Simulation summary

At the DFT (PBEsol) level, a (110)-oriented film of AgAuScY (ca. 10 Å thick, outermost silver exchanged for copper) shows a density of states within about 0.2 eV of the Fermi energy of 0.907 states/eV per atom. At the DFT (PBEsol) level, a neutral Al interstitial in AgAl<sub>3</sub>Ge<sub>2</sub>La<sub>3</sub> (P31m, no. 157) (27 atoms per supercell) shows a density of states within about 0.4 eV of the Fermi energy of 0.489 states/eV per atom.